Computed values

Compound  Space group  System  Method  Remark  Result
free-standing α-PbO₂-type (Pbcn) GeO₂(110) slab with 5 cation layers  -  bare slab, Miller indices for a 4.3 × 5.3 × 4.8 Å cell  LDA on r2SCAN+rVV10 geometries  not checked against measurements  surface energy (mean of both faces) 1.54 J/m²; energy relative to the bulk rutile (P42/mnm) phase 404.9 meV per cation; energy of the crystal that it was cut from relative to the bulk rutile (P42/mnm) phase 91.3 meV per cation; magnitude of the difference between its faces' vacuum levels 0.01 eV
Ru(0001)-p(2×2)-O (θ = 1/4, hcp sites)  -  surface Ru atom (bonded to 9 Ru, and to N of the adsorbate; 1.2 Å below the adsorbate-free surface's top heavy atom) beside intact adsorbed aniline, adsorbed at an areal density of 0.99/nm²  PBEsol ΔSCF on r2SCAN+rVV10 geometries  its lab check passed, but had no case like this  core-level Ru 3d5/2 binding energy (from the Fermi level, calibrated to one measured line) 279.73 eV; core-level Ru 3d5/2 binding-energy shift (relative to the substrate's own line) -0.26 eV
gaseous MoCl3(NH2)  -  name: amidotrichloromolybdenum  ωB97M-V without VV10//ωB97X-D3(BJ)  -  dipole moment 3.52 D
(013) twin boundary in monoclinic HfO₂  -  -  GGA-PBEsol  not checked against measurements; a lower structure may exist; may depend on the cell's size  grain boundary energy 1.305 J/m²
reaction Co(iPr-amd)* → Co* + iPr-amd* on Co(0001)  -  iPr-amd: N,N'-diisopropylacetamidinate  harmonic transition-state theory on rev-vdW-DF2  this method missed its lab check on barriers  log10 of the forward rate constant in s⁻¹ (200 °C) 6.9; log10 of the forward rate constant in s⁻¹ (300 °C) 7.9; log10 of the forward rate constant in s⁻¹ (400 °C) 8.6; log10 of the backward rate constant in s⁻¹ (300 °C, per site at unit coverages) 8.6
step SiI(ad) + H(ad) → HI(ad) + Si(ad) on the Ni termination of δ-Ni₂Si(100) in the b < a < c cell setting  -  -  rev-vdW-DF2  a lower path, on which other bonds change too, may exist  Si-I distance in the transition state (breaking bond) 4.02 Å; I-H distance in the transition state (forming bond) 1.71 Å; magnitude of the transition state's imaginary frequency (rigid slab) 58 cm-1; net Bader charge on the adsorbate in the transition state 0.44 e; zero-point correction to the forward barrier -0.03 eV
N on O's site in amorphous InGaZnO4  -  mean over 3 sites with 2 Ga + 1 Zn around the replaced O  HSE06  a learned potential made the glass; not checked against measurements, and a related check on crystals missed; a single hole may be bound too weakly  effective correlation energy U 0.18 eV
amorphous In-Zn mixed oxide with a molar In-to-Zn ratio of 5:1  -  In atom (with a share of the trapped electrons; neighbours O at 2.12, 2.16 and 2.23 Å; nearest metal In at 2.84 Å; 2.12 Å from the defect) at an O vacancy (charge 0; the missing O was bonded to 4 In; nearest metals In at 2.1 Å, In at 2.2 Å, In at 2.6 Å, In at 2.7 Å and Zn at 3.3 Å)  r²SCAN  a learned potential made the glass; the structure isn't a minimum in HSE06  gain of s electrons in the atom's sphere (relative to the same atom without the defect) 0.16
amorphous In-Ga-Zn oxide (In:Ga:Zn = 1:2:1)  -  O atom (neighbours Ga at 1.96 Å (which has 5 O), In at 2.07 Å (5 O), In at 2.12 Å (6 O); 3.97 Å from the defect) at an O vacancy (charge 0; the missing O was bonded to 2 Ga and 1 Zn; nearest metals Zn at 1.6 Å, Ga at 1.6 Å, Ga at 1.6 Å, Ga at 3.1 Å and Ga at 3.3 Å), 1 eV broadening, energy scale calibrated to ZnO's measured peak  r2SCAN with half a core hole  such values missed their lab check; a learned potential made the glass  onset of the O K-edge absorption (where the cross-section reaches 0.25 Mb) 530.49 eV; centroid of the O K-edge absorption (over 528 to 548 eV) 538.64 eV; peak energy of the O K-edge absorption (1st of 4 peaks) 533.8 eV; peak energy of the O K-edge absorption (2nd of 4 peaks) 535.8 eV; peak energy of the O K-edge absorption (3rd of 4 peaks) 541.2 eV; peak energy of the O K-edge absorption (4th of 4 peaks) 545.7 eV
free-standing (01-12)-cut membrane of corundum-structured Ga₂O₃ (R-3c) comprising 4 cationic layers  -  bare slab, Miller indices for a 5.0 × 5.0 × 13.4 Å cell  HSE06 on r2SCAN+rVV10 geometries  not checked against measurements; the k-mesh can miss a band edge  ionisation energy (mean of both faces) 7.65 eV; electron affinity (mean of both faces) 3.63 eV; theoretical band gap (counting any surface states) 4.01 eV
gas-phase ion-pair formation e⁻ + GaH2Et → GaH2⁻ + C2H5⁺ + e⁻  -  -  PBE0-D3(BJ)//ωB97X-D3(BJ)  not checked against measurements  thermochemical threshold energy at 0 K 9.93 eV
elementary step SiH₂OCH(CH₂N(CH₃)₂)(CH₃)* → SiH₂* + dmap* over Cu(111)  -  dmap: 1-dimethylamino-2-propoxide  rev-vdW-DF2  this method missed its lab check  activation barrier from the adsorbed reactant 1.10 eV
clean TiN(100)  -  reaction Mo(PhEt)2 → C16H19Mo* + H* (by C-H scission, on the surface's metal atoms; Mo(PhEt)2 = bis(ethylbenzene)molybdenum) at a full inhibitor layer of pyridine (bound by pyridine → C5H4N* + ½ H2; 4.5 per nm²), 10 Pa gas pressure, 1.78 nm² cell  transition-state theory on optB88-vdW//r2SCAN+rVV10  not checked against measurements; a structure isn't fully relaxed; its electronic state is in doubt; other bonds change too; the inhibitors move aside, over an unknown barrier; with estimated vibrations  log10 of the net rate per site in s⁻¹, ignoring competing reactions (150 °C) -22.0; log10 of the net rate per site in s⁻¹, ignoring competing reactions (250 °C) -18.2; log10 of the net rate per site in s⁻¹, ignoring competing reactions (350 °C) -15.5
amorphous In2O3  -  reaction In-O + HF → In-F + H-O of one molecule with one In-O bond, lowest found in a search over such bonds  r2SCAN+rVV10  this method missed its lab check on reaction energies; a learned potential made the glass; the search is unsure in glasses with a metal; the attacked bond doesn't fully break  reaction energy (from the free gas and the empty glass, negative if favourable) -1.45 eV
gaseous CuCl(NH2)  -  name: amidochlorocopper  B2GP-PLYP-D3(BJ)//ωB97X-D3(BJ)  not checked against measurements; an electronic state is unsure; lacks the spin-orbit correction  vertical ionization energy 9.92 eV
Mo (110), bare  -  MoCl5 adsorbed on a full inhibitor layer of (dimethylamino)trimethylsilane (bound by SiMe3(NMe2) → SiC5H14N* + ½ H2; 2.0 per nm²), slab cell with a surface area of 1.54 nm²  r2SCAN+rVV10  not checked against measurements; the inhibitors move aside, over an unknown barrier  molecular adsorption energy (negative if bound) -3.88 eV
alpha-quartz SiO₂  P3₂21, no. 154  As_{Si}–F_{O} pair, charge +1, spin 1/2, about C1 symmetry, nucleus: O with 2 Si at 1.64 Å, 2.59 Å from the atom with the most spin  HSE06  this charge is never the stable one  principal ¹⁷O hyperfine value (smallest in size) -63.5 MHz; principal ¹⁷O hyperfine value (middle in size) -63.7 MHz; principal ¹⁷O hyperfine value (largest in size) -117 MHz; core-polarization part of the isotropic ¹⁷O hyperfine coupling 13.5 MHz
gas-phase dissociative ionization e⁻ + InMe(tBu) → InMe⁺ + tBu + 2 e⁻  -  -  r2SCAN-D4//ωB97X-D3(BJ)  not checked against measurements  thermochemical threshold energy at 0 K 7.85 eV
Pt (111), bare  -  reaction Ru(chd)(CO)3 → RuC9H8O3* (in which its Ru-C bond parts; Ru(chd)(CO)3 = tricarbonyl(1,3-cyclohexadiene)ruthenium), 10 Pa gas pressure, 1.07 nm² cell  transition-state theory on r2SCAN+rVV10  this method missed its lab check on sticking probabilities; its electronic state is in doubt; the adsorbed molecule has a nearly broken bond; the saddle may be that of another motion; with estimated vibrations  log10 of the prefactor of the reaction from the adsorbed state in s⁻¹ (250 °C) 13.0; log10 of the rate constant of the reaction from the adsorbed state in s⁻¹ (250 °C) -10.5
cluster of 3 molybdenum atoms on an octahedrally coordinated (1T) SnS₂ monolayer  -  not reacted with the substrate  r2SCAN+rVV10  this method missed its lab check; a much lower form may have been missed; rests on an intact structure that is metastable against reacting with the surface; the flat form isn't level  energy of the heaped or upright form less the flat-lying form 1.71 eV
elementary reaction Al(CH₃CH(CH₂)CH₃)3(ad) → Al(CH₃CH(CH₂)CH₃)2(ad) + CH₃CH(CH₂)CH₃(ad) on IrAl(110) (Al/Ir-terminated)  -  -  optB88-vdW//rev-vdW-DF2  the same calculation in rev-vdW-DF2 missed its lab check; no saddle, as the path falls straight to the products; the top lies below the separated reactants or products  energy of the proposed path's top above the adsorbed reactant -0.07 eV; energy of the proposed path's top relative to the gas-phase reactant -1.97 eV
Σ5 (670)/(9-20) asymmetric tilt grain boundary with a [001] tilt axis in FCC Ir  -  -  r²SCAN  not checked against measurements  work of separation 4.88 J/m²
perovskite phase of KNbO₃  -  (001) film at +3% biaxial strain, space group Amm2  DD-PBE0 on r2SCAN+rVV10 geometries  not checked against measurements  theoretical band gap 4.03 eV
amorphous Ga-Zn oxide (Ga:Zn = 2:1)  -  Zn atom (neighbours O at 1.99, 2.02 and 2.04 Å; H at 1.71 Å; nearest metal Zn at 2.90 Å; 1.71 Å from the defect) at an O vacancy holding one H (charge 0; as H on metal; the missing O was bonded to 2 Ga and 2 Zn; nearest metals Ga at 1.9 Å, Zn at 2.1 Å, Ga at 2.1 Å, Zn at 3.2 Å and Ga at 3.2 Å)  HSE06 on r2SCAN geometries  not checked against measurements; a learned potential made the glass; the isotropic part lacks core polarization; this form is never the stable one in HSE06  isotropic ⁶⁷Zn hyperfine coupling 47.1 MHz; principal ⁶⁷Zn hyperfine value (smallest in size) 44.3 MHz; principal ⁶⁷Zn hyperfine value (middle in size) 45.2 MHz; principal ⁶⁷Zn hyperfine value (largest in size) 51.8 MHz